| Crystal | Symmetry | Functional | Remark | Calculated onset energy in excess of the band gap E_g [eV] | Threshold energy for direct absorption of 10 per micrometer [eV] | Optical absorption coefficient for vertical transitions at a wavelength of 589 nm [per μm] | Theoretical maximum power conversion efficiency of a 0.5 μm thick solar cell from direct absorption [%] |
|---|---|---|---|---|---|---|---|
| Cd4Te2SeS | I-42m | r2SCAN+rVV10 shifted to the HSE06 gap | - | 0.05 | 2.99 | 5.3 | 31.0 |
| LiSbOS | Pca2₁ | r2SCAN+rVV10 shifted to the HSE06 gap | - | 0.45 | 2.70 | 0.00 | 14.6 |
| LuSAt | Pmmn | r2SCAN shifted to the HSE06 gap + SOC | - | 0.25 | 3.10 | 0.00 | 9.2 |
| TmNdS₃ | P2₁/m | r2SCAN shifted to the HSE06 gap | 4f levels left out | 0.88 | 3.43 | 0.55 | 11.8 |
| CrMnI₄ | C2/m | r2SCAN+U+rVV10 shifted to the HSE06 gap | - | 0.27 | 3.33 | 5.3 | 18.1 |
| Ag₅PSe₄Br₂ | Amm2 | r2SCAN+rVV10 shifted to the HSE06 gap | - | 0.31 | 2.80 | 0.50 | 16.1 |
| AgMoSbO6 | P-31c | r2SCAN shifted to the HSE06 gap | - | 0.39 | 2.43 | 4.1 | 19.7 |
| In₂AgS₃Cl | R3̄m | r2SCAN shifted to the HSE06 gap | - | 0.24 | 3.32 | 0.022 | 16.1 |
| Tc₂RbCs₃O₈ | C2/m | r2SCAN shifted to the HSE06 gap | - | 0.08 | 5.34 | 0.016 | 13.6 |
| VCrO₃ | P1 | r2SCAN+U shifted to the HSE06 gap | - | 0.15 | 3.09 | 0.00 | 8.1 |
| Np₃LiRb₂O₁₂ | R3̄m | r2SCAN shifted to the HSE06 gap + SOC | - | 0.19 | 3.21 | 0.00 | 10.9 |
| Pb₂SeI₂ | R3̄m | r2SCAN shifted to the HSE06 gap + SOC | - | 0.11 | 2.08 | 12 | 29.1 |